DFT results

BeB4C2N2 in Pnma was studied in r2SCAN meta-GGA, where its calculated band gap Eg equals 0.87 eV.
Within r2SCAN meta-GGA, Y2CoTi2N5 in P-1, no. 2 is found to have a calculated band gap Eg of 0.18 eV.
Al2WO6 in P4_2/mnm, no. 136 was studied in QSGW, where its calculated band gap Eg equals 4.63 eV.
Mn4Al2B4O12Te in I-42m, no. 121 was studied in r2SCAN+U, where its calculated band gap Eg equals 3.84 eV.